When diffusion of the Mo self-interstitial along the coincidence interface of tetragonal MoSi2(110) with bcc Ta(110) (3:7 lattice match, 24.7° rotation, strains of 1.4% and -3.1% in Ta) is calculated with RPBE (remark: the same calculation in r2SCAN missed its lab check; an idealized interface; metastable, as the host can rebuild around the defect; the defect's lowest form includes an antisite, and might come apart), the segregation energy referenced to the identical defect in bulk MoSi$_{2}$ (negative values favor segregation) is -3.02 eV.

We ran PBEsol on diffusion of the interstitial N along the (103)[010] symmetric tilt grain boundary in C11b MoSi2 (remark: not checked against measurements) and found that its segregation energy referenced to the identical defect in bulk MoSi$_{2}$ (negative values favor segregation) is -1.21 eV.

We ran r²SCAN on diffusion of the interstitial N along the coincidence interface of tetragonal MoSi2(110) with Si-terminated 3C-SiC(111) (matched at 4:9 surface cells, rotated by 0.1°, SiC strained by -2% and -2.3%) (remark: this method missed its lab check; an idealized interface) and found that its segregation energy referenced to the identical defect in bulk MoSi$_{2}$ (negative values favor segregation) is -4.96 eV.